{"compound": "CuCaSrO2F2", "space_group": "Cmcm", "system": "cell parameters taken from SrPbCuO2F2", "method": "PBEsol", "elastic Debye temperature [K]": 412.9}
{"compound": "magnesium metasilicate post-perovskite", "method": "PBEsol", "elastic Debye temperature [K]": 899.3, "experimental value": "MgSiO3 (enstatite, Pbca): Debye temperature 719 K"}